When an O atom (bonded to 1 In, 1 Ga and 1 Zn at 1.87 to 2.10 Å) in InGaZnO₄ quenched into the amorphous state at 3 K ps⁻¹ (pristine, quenched model 8) is calculated with DFT (r2SCAN) (remark: such values missed their lab check; a learned potential made the glass), the quadrupole coupling C_Q of ¹⁷O is -4.64 MHz and the field-gradient asymmetry η is 0.72. We ran r2SCAN with semicore states on an O atom (bonded to 3 In at 2.06 to 2.10 Å) in amorphous indium gallium zinc oxide with an atomic ratio of In:Ga:Zn = 5:1:3 (pristine, quenched model 4) (remark: such values missed their lab check; a learned potential made the glass) and found that its quadrupole coupling C_Q of ¹⁷O is 4.86 MHz. When an O atom (bonded to 2 In, 1 Ga and 1 Zn at 1.92 to 2.37 Å) in amorphous indium gallium zinc oxide with an atomic ratio of In:Ga:Zn = 3:1:2 (pristine, quenched model 5) is calculated with HSE06 on r2SCAN geometries (remark: such values missed their lab check; a learned potential made the glass), the quadrupole coupling C_Q of ¹⁷O is 2.38 MHz. We ran HSE06 on r2SCAN geometries on an O atom (bonded to 1 In and 3 Zn; 3.07 Å from the defect) at an O vacancy holding one H (charge +1; as H on metal; the missing O was bonded to 1 In and 3 Zn; nearest metals Zn at 1.8 Å, In at 2.1 Å, Zn at 2.3 Å, Zn at 2.5 Å and Zn at 3.6 Å) in amorphous indium gallium zinc oxide with an atomic ratio of In:Ga:Zn = 1:1:2 (remark: such values missed their lab check; a learned potential made the glass) and found that its quadrupole coupling C_Q of ¹⁷O is 1.82 MHz. When an O atom (bonded to 1 In and 2 Ga at 1.85 to 2.08 Å) in amorphous indium gallium zinc oxide with an atomic ratio of In:Ga:Zn = 1:2:1 (pristine, quenched model 3) is calculated with DFT (r2SCAN) (remark: such values missed their lab check; a learned potential made the glass), the quadrupole coupling C_Q of ¹⁷O is 4.83 MHz and the field-gradient asymmetry η is 0.65. We ran HSE06 on r2SCAN geometries on an O atom (bonded to 4 Zn at 1.94 to 2.01 Å) in a-InZnO (In:Zn = 1:3) (pristine, quenched model 3) (remark: such values missed their lab check; a learned potential made the glass) and found that its quadrupole coupling C_Q of ¹⁷O is 1.82 MHz. When an O atom (bonded to 3 In and 1 Zn; 3.45 Å from the defect) at an O vacancy (charge 0; the missing O was bonded to 1 In, 1 Ga and 2 Zn; nearest metals Ga at 1.5 Å, In at 2.0 Å, Zn at 2.1 Å, Zn at 2.8 Å and Zn at 2.9 Å) in amorphous indium gallium zinc oxide with an atomic ratio of In:Ga:Zn = 5:1:6 is calculated with LAK on r2SCAN geometries (remark: such values missed their lab check; a learned potential made the glass), the quadrupole coupling C_Q of ¹⁷O is 2.50 MHz. When an O atom (bonded to 3 In; to 4 In without the defect; 3.34 Å from the defect) at interstitial H (charge -1; as a hydroxyl; nearest metals In at 2.5 Å, In at 2.7 Å, Ga at 2.8 Å, In at 2.8 Å and In at 2.9 Å) in amorphous indium gallium zinc oxide with an atomic ratio of In:Ga:Zn = 2:2:1 is calculated with LAK on r2SCAN geometries (remark: such values missed their lab check; a learned potential made the glass; metals trap two of the electrons, and in HSE06 such forms are almost never as stable as charge +1), the quadrupole coupling C_Q of ¹⁷O is 4.60 MHz. When an O atom (bonded to 2 In, 1 Ga and 1 Zn; 3.84 Å from the defect) at interstitial H (charge +1; as a hydroxyl; nearest metals Zn at 2.5 Å, Zn at 2.5 Å, Zn at 2.5 Å, In at 2.6 Å and Zn at 3.1 Å) in amorphous indium gallium zinc oxide with an atomic ratio of In:Ga:Zn = 1:3:6 is calculated with LAK on r2SCAN geometries (remark: such values missed their lab check; a learned potential made the glass), the quadrupole coupling C_Q of ¹⁷O is 2.35 MHz. When an O atom (bonded to 3 In; to 4 In without the defect; 2.85 Å from the defect) at an O vacancy (charge +2; the missing O was bonded to 2 In and 2 Zn; nearest metals Zn at 1.8 Å, In at 2.3 Å, Zn at 2.9 Å, In at 2.9 Å and Zn at 3.2 Å) in amorphous indium gallium zinc oxide with an atomic ratio of In:Ga:Zn = 2:1:2 is calculated with LAK on r2SCAN geometries (remark: such values missed their lab check; a learned potential made the glass; the sign means little, as η is near 1), the quadrupole coupling C_Q of ¹⁷O is -4.46 MHz.